Calculated properties

1. gas-phase protolysis W((CH3)3CN)2(N(CH3)2)2 + CH3OH → W((CH3)3CN)2(N(CH3)2)(CH3O) + HN(CH3)2: ωB97M-V//ωB97X-D3(BJ) (remark: this method missed its lab check on transition metals' reaction enthalpies) reaction enthalpy ΔH_r (298 K) -25.9 kJ/mol, reaction Gibbs energy Δ_rG at 100 °C and 1 bar -29.9 kJ/mol, reaction Gibbs energy Δ_rG at 200 °C and 1 bar -30.8 kJ/mol, reaction Gibbs energy Δ_rG at 300 °C and 1 bar -31.8 kJ/mol, reaction Gibbs energy Δ_rG at 400 °C and 1 bar -32.7 kJ/mol